Computed values

Q: What does HSE06 give for an added S atom (bonded to 2 Al at 2.21 to 2.43 Å and 2 In at 2.46 to 2.47 Å; 0.3 Å into the amorphous Al2O3 from the interface) at an O vacancy with added S (charge 0; 0.3 Å into the amorphous Al2O3 from the interface) in a stack of Al2O3 on InGaZnO4 (both amorphous) (remark: one small model of the interface; includes a wider rearrangement of the stack)?
A: The intrinsic-atomic-orbital (IAO) charge of S (ground state) is -0.33 e.